{"compound": "Nb2SeS", "space_group": "P-6m2", "method": "PET-MAD-S 1.6 (machine-learned potential)", "shear modulus (Hill average) [GPa]": 85.49, "Young's modulus (Hill average) [GPa]": 214.7, "elastic constant C11 [GPa]": 203.8, "elastic constant C12 [GPa]": 91.20, "elastic constant C13 [GPa]": 119.1, "elastic constant C33 [GPa]": 281.9}
{"compound": "Al2Se2ClBr", "space_group": "Pmm2", "method": "PBEsol+D3(BJ)", "shear modulus (Hill average) [GPa]": 29.24, "Young's modulus (Hill average) [GPa]": 70.09, "Poisson's ratio (Hill average)": 0.198}